DFT results

When BAl$_{3}$P$_{4}$ [Cc] is calculated with PBEsol, the mean atomic volume is 18.0 Å3/atom.